Q: What does GGA-PBEsol give for Pd4TeS7 (space group R3) (remark: doubtful: it includes the strain energy of another functional's geometry)?
A: The mixing enthalpy with respect to Pa-3 PdTe2 and Pa-3 PdS2 is 30.78 meV atom⁻¹.

Task: estimate the PET-OMat-S (machine-learned potential) result for Pd4Te7S (space group R3) (remark: doubtful: the cell and its end members may not have kept one structure).
Answer: mixing enthalpy with respect to Pa-3 PdTe2 and Pa-3 PdS2 25.16 meV atom⁻¹

Q: What does MACE-MPA-0 (machine-learned potential) give for Pd4Te5S3 (space group R3) (remark: doubtful: the cell and its end members may not have kept one structure)?
A: The mixing enthalpy with respect to Pa-3 PdTe2 and Pa-3 PdS2 is 39.40 meV atom⁻¹.

Q: What does PW91 give for Pd4Te3S5 (space group R3) (remark: doubtful: it includes the strain energy of another functional's geometry)?
A: The mixing enthalpy with respect to Pa-3 PdTe2 and Pa-3 PdS2 is 41.66 meV atom⁻¹.